Crystal & Symmetry & Functional & Average volume per atom [Å³ per atom] \\
\hline
ScTaO4 & P21/c & r2SCAN meta-GGA & 11.9 \\
ScGeNO2 & Imma & r2SCAN meta-GGA & 10.1 \\